Computed values

Q: What does rev-vdW-DF2 give for a single Al adatom on β-Si3N4(10-10) with 4.5 NH2 and 4.5 NH per nm² (unreacted with the surface) (remark: the same calculation in r2SCAN+rVV10 missed its lab check; may include a change of the surface itself)?
A: The energy required to remove the adatom from the surface to vacuum as a free atom is 1.20 eV.

Task: estimate the PBEsol result for a Re adatom on bare GaAs(110) (unreacted with the surface) (remark: the same calculation in r2SCAN+rVV10 missed its lab check).
Answer: energy required to remove the adatom from the surface to vacuum as a free atom 4.65 eV

Task: estimate the r²SCAN+rVV10 result for an isolated Fe adatom on O-covered Mo(110) (0.5 ML O in threefold hollows, 2×1 structure) (including reactive configurations with the surface) (remark: this method missed its lab check; it reacts with the surface, and a lower structure may well be missing).
Answer: energy required to remove the adatom from the surface to vacuum as a free atom 3.36 eV

Q: What does rev-vdW-DF2 give for a single Fe adatom on bare InP(110) (including any reaction with the surface) (remark: the same calculation in r2SCAN+rVV10 missed its lab check; an atom lies within the surface; it reacts with the surface, and a lower structure may well be missing)?
A: The energy required to remove the adatom from the surface to vacuum as a free atom is 3.89 eV.